DFT results

Q: What does r2SCAN meta-GGA give for an O atom (bonded to 3 Ga; 3.65 Å from the defect) at interstitial H (charge -1; as a hydroxyl; nearest metals Ga at 2.5 Å, Ga at 2.6 Å, In at 2.7 Å, In at 3.2 Å and Ga at 3.2 Å) in amorphous oxide of In and Ga in the atomic ratio 1:2 (remark: not checked against measurements; a learned potential made the glass; metals trap two of the electrons, and in HSE06 such forms are almost never as stable as charge +1; without the cell's charged background, about 0.2 eV higher per unit of positive charge; with the core hole its sign may differ)?
A: The initial-state O 1s binding energy relative to the average for oxygen in the defect-free film is 0.21 eV and the initial-state contribution to the O 1s binding energy shift, referenced to the same atom with no defect present is -0.01 eV.

Q: What does r2SCAN meta-GGA give for an O atom (bonded to 2 In and 1 Ga; 2.72 Å from the defect) at an O vacancy with one H 3.1 Å away (charge -1; as H on metal; the missing O was bonded to 2 Ga and 1 Zn; the metals nearest to the vacant site are In at 1.8 Å, Zn at 2.1 Å, Ga at 2.7 Å, In at 3.0 Å and Ga at 3.1 Å) in amorphous mixed oxide of indium, gallium and zinc in the atomic proportions 1:1:2 (remark: not checked against measurements; a learned potential made the glass; it may ionize in a larger cell; metals trap two of the electrons, and in HSE06 such forms are almost never as stable as charge +1; without the cell's charged background, about 0.2 eV higher per unit of positive charge; with the core hole its sign may differ)?
A: The initial-state O 1s binding energy relative to the average for oxygen in the defect-free film is -0.54 eV and the initial-state contribution to the O 1s binding energy shift, referenced to the same atom with no defect present is -0.28 eV.

Q: What does r2SCAN meta-GGA give for an O atom (bonded to 3 In and 1 Zn; 3.76 Å from the defect) at interstitial H (charge -1; as H on metal; nearest metals Zn at 1.9 Å, Ga at 2.0 Å, In at 2.1 Å, In at 3.1 Å and In at 3.1 Å) in amorphous mixed oxide of indium, gallium and zinc in the atomic proportions 10:1:1 (remark: not checked against measurements; a learned potential made the glass; usually not the lowest form at this charge; without the cell's charged background, about 0.2 eV higher per unit of positive charge; with the core hole its sign may differ)?
A: The initial-state O 1s binding energy relative to the average for oxygen in the defect-free film is 0.04 eV and the initial-state contribution to the O 1s binding energy shift, referenced to the same atom with no defect present is 0.01 eV.

Task: estimate the r2SCAN meta-GGA result for an O atom (bonded to 1 In, 2 Ga and 1 Zn; 3.97 Å from the defect) at interstitial H (charge +1; as a hydroxyl; nearest metals Zn at 2.3 Å, Zn at 2.4 Å, Zn at 2.8 Å, Zn at 2.9 Å and In at 2.9 Å) in amorphous mixed oxide of indium, gallium and zinc in the atomic proportions 1:3:6 (remark: not checked against measurements; a learned potential made the glass; without the cell's charged background, about 0.2 eV higher per unit of positive charge; with the core hole its sign may differ).
Answer: initial-state O 1s binding energy relative to the average for oxygen in the defect-free film -0.14 eV and initial-state contribution to the O 1s binding energy shift, referenced to the same atom with no defect present 0.04 eV

Q: What does r2SCAN meta-GGA give for an O atom (bonded to 2 Ga and 1 Zn; 3.15 Å from the defect) at an O vacancy (charge +2; the missing O was bonded to 2 Ga and 1 Zn; nearest metals Zn at 1.6 Å, Ga at 2.2 Å, Ga at 2.6 Å, Zn at 3.2 Å and Ga at 3.3 Å) in amorphous oxide of Ga and Zn in the atomic ratio 1:1 (remark: not checked against measurements; a learned potential made the glass; includes a lasting rearrangement of the glass; without the cell's charged background, about 0.2 eV higher per unit of positive charge; with the core hole its sign may differ)?
A: The initial-state O 1s binding energy relative to the average for oxygen in the defect-free film is 0.09 eV and the initial-state contribution to the O 1s binding energy shift, referenced to the same atom with no defect present is 0.24 eV.

Task: estimate the r2SCAN meta-GGA result for an O atom (bonded to 1 In, 1 Ga and 2 Zn; 3.63 Å from the defect) at interstitial H (charge -1; as a hydroxyl; nearest metals Zn at 2.4 Å, Ga at 2.6 Å, Zn at 2.6 Å, Ga at 2.7 Å and Zn at 2.8 Å) in amorphous mixed oxide of indium, gallium and zinc in the atomic proportions 1:1:4 (remark: not checked against measurements; a learned potential made the glass; the structure isn't a minimum in HSE06; it may ionize in a larger cell; metals trap two of the electrons, and in HSE06 such forms are almost never as stable as charge +1; includes a lasting rearrangement of the glass; without the cell's charged background, about 0.2 eV higher per unit of positive charge; with the core hole its sign may differ).
Answer: initial-state O 1s binding energy relative to the average for oxygen in the defect-free film 0.44 eV and initial-state contribution to the O 1s binding energy shift, referenced to the same atom with no defect present -0.05 eV

Q: What does r2SCAN meta-GGA give for an O atom (bonded to 3 Ga; 1.35 Å from the defect) at an O vacancy with two H 4.2 and 7.2 Å away (charge +2; as one H on metal and a hydroxyl; the missing O was bonded to 3 Ga; the metals nearest to the vacant site are Ga at 1.9 Å, Ga at 2.2 Å, Ga at 2.3 Å, Ga at 3.0 Å and Ga at 3.0 Å) in amorphous oxide of In and Ga in the atomic ratio 1:5 (remark: not checked against measurements; a learned potential made the glass; without the cell's charged background, about 0.2 eV higher per unit of positive charge; with the core hole its sign may differ)?
A: The initial-state O 1s binding energy relative to the average for oxygen in the defect-free film is 0.35 eV and the initial-state contribution to the O 1s binding energy shift, referenced to the same atom with no defect present is 0.82 eV.

Task: estimate the r2SCAN meta-GGA result for an O atom (bonded to 4 Zn; 3.60 Å from the defect) at interstitial H (charge +1; as a hydroxyl; nearest metals Zn at 2.4 Å, Zn at 2.4 Å, Zn at 2.5 Å, Zn at 2.6 Å and In at 2.8 Å) in amorphous oxide of In and Zn in the atomic ratio 1:2 (remark: not checked against measurements; a learned potential made the glass; without the cell's charged background, about 0.2 eV higher per unit of positive charge; with the core hole its sign may differ).
Answer: initial-state O 1s binding energy relative to the average for oxygen in the defect-free film 0.60 eV and initial-state contribution to the O 1s binding energy shift, referenced to the same atom with no defect present 0.01 eV

Q: What does r2SCAN meta-GGA give for an O atom (bonded to 1 In and 2 Ga; 2.87 Å from the defect) at an O vacancy (charge +2; the missing O was bonded to 1 In and 1 Ga; nearest metals In at 2.3 Å, Zn at 2.9 Å, Ga at 3.1 Å, In at 3.2 Å and In at 3.3 Å) in amorphous InGaZnO4 (cooled at 3 K/ps) (remark: not checked against measurements; a learned potential made the glass; includes a lasting rearrangement of the glass; without the cell's charged background, about 0.2 eV higher per unit of positive charge; with the core hole its sign may differ)?
A: The initial-state O 1s binding energy relative to the average for oxygen in the defect-free film is 0.01 eV and the initial-state contribution to the O 1s binding energy shift, referenced to the same atom with no defect present is 0.18 eV.

Q: What does r2SCAN meta-GGA give for an O atom (bonded to 2 In, 1 Ga and 1 Zn; 3.16 Å from the defect) at an O vacancy with one H 2.0 Å away (charge -1; as H on metal; the missing O was bonded to 3 In; the metals nearest to the vacant site are In at 1.7 Å, In at 1.7 Å, In at 2.2 Å, Ga at 3.6 Å and Ga at 3.6 Å) in amorphous In-Ga-Zn oxide (In:Ga:Zn = 3:1:2) (remark: not checked against measurements; a learned potential made the glass; metals trap two of the electrons, and in HSE06 such forms are almost never as stable as charge +1; without the cell's charged background, about 0.2 eV higher per unit of positive charge; with the core hole its sign may differ)?
A: The initial-state O 1s binding energy relative to the average for oxygen in the defect-free film is -0.10 eV and the initial-state contribution to the O 1s binding energy shift, referenced to the same atom with no defect present is -0.21 eV.

Q: What does r2SCAN meta-GGA give for an O atom (bonded to 3 In; 3.58 Å from the defect) at an O vacancy holding two H (charge +2; as one H on metal and a hydroxyl; the missing O was bonded to 3 In and 1 Zn; nearest metals In at 2.1 Å, In at 2.2 Å, Zn at 2.7 Å, In at 2.7 Å and Zn at 2.9 Å) in amorphous In-Ga-Zn oxide (In:Ga:Zn = 3:1:1) (remark: not checked against measurements; a learned potential made the glass; without the cell's charged background, about 0.2 eV higher per unit of positive charge; with the core hole its sign may differ)?
A: The initial-state O 1s binding energy relative to the average for oxygen in the defect-free film is 0.03 eV and the initial-state contribution to the O 1s binding energy shift, referenced to the same atom with no defect present is 0.11 eV.

Task: estimate the r2SCAN meta-GGA result for an O atom (bonded to 2 In and 2 Ga; 2.71 Å from the defect) at an O vacancy holding two H (charge 0; as two H on metals; the missing O was bonded to 2 In and 2 Ga; nearest metals Ga at 2.2 Å, In at 2.3 Å, In at 2.4 Å, Ga at 2.5 Å and In at 3.4 Å) in amorphous mixed oxide of indium, gallium and zinc in the atomic proportions 2:3:1 (remark: not checked against measurements; a learned potential made the glass; with the core hole its sign may differ).
Answer: initial-state O 1s binding energy relative to the average for oxygen in the defect-free film 0.33 eV and initial-state contribution to the O 1s binding energy shift, referenced to the same atom with no defect present 0.02 eV

Task: estimate the r2SCAN meta-GGA result for an O atom (bonded to 2 In and 2 Zn; 3.58 Å from the defect) at interstitial H (charge +1; as a hydroxyl; nearest metals In at 2.7 Å, In at 2.8 Å, Zn at 2.8 Å, In at 2.9 Å and In at 3.1 Å) in amorphous In-Zn oxide (In:Zn = 2:1) (remark: not checked against measurements; a learned potential made the glass; without the cell's charged background, about 0.2 eV higher per unit of positive charge; with the core hole its sign may differ).
Answer: initial-state O 1s binding energy relative to the average for oxygen in the defect-free film -0.40 eV and initial-state contribution to the O 1s binding energy shift, referenced to the same atom with no defect present -0.04 eV

Task: estimate the r2SCAN meta-GGA result for an O atom (bonded to 4 Zn; 3.35 Å from the defect) at an O vacancy (charge 0; the missing O was bonded to 1 In and 3 Zn; nearest metals Zn at 1.7 Å, Zn at 1.9 Å, Zn at 2.0 Å, In at 2.6 Å and Zn at 3.1 Å) in amorphous oxide of In and Zn in the atomic ratio 1:5 (remark: not checked against measurements; a learned potential made the glass; it may ionize in a larger cell; with the core hole its sign may differ).
Answer: initial-state O 1s binding energy relative to the average for oxygen in the defect-free film -0.22 eV and initial-state contribution to the O 1s binding energy shift, referenced to the same atom with no defect present -0.17 eV

Q: What does r2SCAN meta-GGA give for an O atom (bonded to 2 Ga and 1 Zn; to 3 Ga and 1 Zn without the defect; 3.45 Å from the defect) at interstitial H (charge -1; as a hydroxyl; nearest metals Ga at 2.5 Å, Ga at 2.5 Å, Ga at 2.7 Å, Ga at 2.9 Å and Zn at 2.9 Å) in amorphous In-Ga-Zn oxide (In:Ga:Zn = 1:4:1) (remark: not checked against measurements; a learned potential made the glass; metals trap two of the electrons, and in HSE06 such forms are almost never as stable as charge +1; includes a lasting rearrangement of the glass; without the cell's charged background, about 0.2 eV higher per unit of positive charge; with the core hole its sign may differ)?
A: The initial-state O 1s binding energy relative to the average for oxygen in the defect-free film is 0.03 eV and the initial-state contribution to the O 1s binding energy shift, referenced to the same atom with no defect present is 0.12 eV.

Q: What does r2SCAN meta-GGA give for an O atom (neighbours Ga at 1.83 Å (which has 4 O), Ga at 1.87 Å (4 O), Ga at 1.89 Å (5 O)) in amorphous oxide of Ga and Zn in the atomic ratio 5:1 (quenched structure 8, no defects) (remark: not checked against measurements; a learned potential made the glass)?
A: The initial-state O 1s binding energy relative to the average for oxygen in the defect-free film is 0.40 eV.

Task: estimate the r2SCAN meta-GGA result for an O atom (bonded to 2 Ga and 1 Zn; 3.08 Å from the defect) at an O vacancy with one H 3.8 Å away (charge -1; as H on metal; the missing O was bonded to 3 Ga; the metals nearest to the vacant site are Ga at 1.4 Å, In at 2.1 Å, Zn at 2.4 Å, Ga at 3.3 Å and Ga at 3.4 Å) in amorphous mixed oxide of indium, gallium and zinc in the atomic proportions 1:3:2 (remark: not checked against measurements; a learned potential made the glass; metals trap two of the electrons, and in HSE06 such forms are almost never as stable as charge +1; without the cell's charged background, about 0.2 eV higher per unit of positive charge; with the core hole its sign may differ).
Answer: initial-state O 1s binding energy relative to the average for oxygen in the defect-free film 0.03 eV and initial-state contribution to the O 1s binding energy shift, referenced to the same atom with no defect present 0.01 eV

Task: estimate the r2SCAN meta-GGA result for an O atom (neighbours Zn at 1.93 Å (which has 4 O), Zn at 2.04 Å (4 O), In at 2.21 Å (5 O), In at 2.47 Å (6 O); 2.46 Å from the defect) at an O vacancy (charge 0; the missing O was bonded to 2 In and 2 Zn; nearest metals Zn at 1.7 Å, In at 1.8 Å, In at 2.1 Å, Zn at 2.3 Å and Zn at 3.0 Å) in amorphous oxide of In and Zn in the atomic ratio 1:1 (remark: not checked against measurements; a learned potential made the glass; with the core hole its sign may differ).
Answer: initial-state O 1s binding energy relative to the average for oxygen in the defect-free film 0.38 eV and initial-state contribution to the O 1s binding energy shift, referenced to the same atom with no defect present 0.39 eV

Task: estimate the r2SCAN meta-GGA result for an O atom (neighbours Zn at 1.94 Å (which has 4 O), Ga at 1.99 Å (4 O), In at 2.10 Å (4 O), Zn at 2.11 Å (5 O); 2.41 Å from the defect) at an O vacancy (charge +2; the missing O was bonded to 1 In, 1 Ga and 1 Zn; nearest metals Zn at 2.5 Å, In at 2.8 Å, Ga at 2.9 Å, Ga at 3.2 Å and Zn at 3.3 Å) in amorphous In-Ga-Zn oxide (In:Ga:Zn = 1:2:1) (remark: not checked against measurements; a learned potential made the glass; without the cell's charged background, about 0.2 eV higher per unit of positive charge; with the core hole its sign may differ).
Answer: initial-state O 1s binding energy relative to the average for oxygen in the defect-free film 0.75 eV and initial-state contribution to the O 1s binding energy shift, referenced to the same atom with no defect present 0.65 eV

Q: What does r2SCAN meta-GGA give for an O atom (bonded to 3 In and 1 Ga; 3.06 Å from the defect) at an O vacancy holding one H (charge +1; as H on metal; the missing O was bonded to 1 In, 1 Ga and 2 Zn; nearest metals In at 2.0 Å, Zn at 2.1 Å, Zn at 2.3 Å, Ga at 2.5 Å and In at 3.6 Å) in amorphous mixed oxide of indium, gallium and zinc in the atomic proportions 3:2:1 (remark: not checked against measurements; a learned potential made the glass; includes a lasting rearrangement of the glass; without the cell's charged background, about 0.2 eV higher per unit of positive charge; with the core hole its sign may differ)?
A: The initial-state O 1s binding energy relative to the average for oxygen in the defect-free film is 0.58 eV and the initial-state contribution to the O 1s binding energy shift, referenced to the same atom with no defect present is 0.06 eV.

Q: What does r2SCAN meta-GGA give for an O atom (bonded to 4 In; 2.62 Å from the defect) at an O vacancy holding one H (charge +1; as H on metal; the missing O was bonded to 4 In; nearest metals In at 2.1 Å, In at 2.3 Å, In at 2.5 Å, In at 2.6 Å and Ga at 3.3 Å) in amorphous mixed oxide of indium, gallium and zinc in the atomic proportions 4:1:1 (remark: not checked against measurements; a learned potential made the glass; without the cell's charged background, about 0.2 eV higher per unit of positive charge; with the core hole its sign may differ)?
A: The initial-state O 1s binding energy relative to the average for oxygen in the defect-free film is 0.32 eV and the initial-state contribution to the O 1s binding energy shift, referenced to the same atom with no defect present is 0.38 eV.

Task: estimate the r2SCAN meta-GGA result for an O atom (bonded to 2 In, 1 Ga and 1 Zn; 3.62 Å from the defect) at interstitial H (charge +1; as a hydroxyl; nearest metals In at 2.5 Å, In at 2.6 Å, Ga at 2.6 Å, Zn at 2.7 Å and In at 2.7 Å) in amorphous In-Ga-Zn oxide (In:Ga:Zn = 2:1:3) (remark: not checked against measurements; a learned potential made the glass; without the cell's charged background, about 0.2 eV higher per unit of positive charge; with the core hole its sign may differ).
Answer: initial-state O 1s binding energy relative to the average for oxygen in the defect-free film -0.05 eV and initial-state contribution to the O 1s binding energy shift, referenced to the same atom with no defect present -0.10 eV

Q: What does r2SCAN meta-GGA give for an O atom (bonded to 2 Ga and 1 Zn; 2.95 Å from the defect) at an O vacancy holding one H (charge -1; as H on metal; the missing O was bonded to 3 Ga; nearest metals Ga at 1.6 Å, Ga at 1.7 Å, Ga at 2.2 Å, Zn at 3.3 Å and Ga at 3.5 Å) in amorphous Ga-Zn oxide (Ga:Zn = 2:1) (remark: not checked against measurements; a learned potential made the glass; metals trap two of the electrons; without the cell's charged background, about 0.2 eV higher per unit of positive charge; with the core hole its sign may differ)?
A: The initial-state O 1s binding energy relative to the average for oxygen in the defect-free film is -0.14 eV and the initial-state contribution to the O 1s binding energy shift, referenced to the same atom with no defect present is -0.25 eV.

Q: What does r2SCAN meta-GGA give for an O atom (bonded to 3 In and 1 Ga; 2.71 Å from the defect) at an O vacancy holding two H (charge +2; as one H on metal and a hydroxyl; the missing O was bonded to 4 In; nearest metals In at 2.2 Å, In at 2.2 Å, In at 2.2 Å, In at 2.7 Å and In at 3.8 Å) in amorphous In-Ga oxide (In:Ga = 3:1) (remark: not checked against measurements; a learned potential made the glass; without the cell's charged background, about 0.2 eV higher per unit of positive charge; with the core hole its sign may differ)?
A: The initial-state O 1s binding energy relative to the average for oxygen in the defect-free film is 0.64 eV and the initial-state contribution to the O 1s binding energy shift, referenced to the same atom with no defect present is 0.31 eV.